DFT results

According to r2SCAN+rVV10, interstitial N in 2H-WSe2 (remark: the spin is unsure; a lower state may be missing) has a no. of unpaired electrons for defect charge +1 of 0.0, a no. of unpaired electrons for defect charge 0 of 1, a no. of unpaired electrons for defect charge -1 of 0.0 and a μ_N in the PAW sphere at defect charge state q = 0 of 0.03 μB.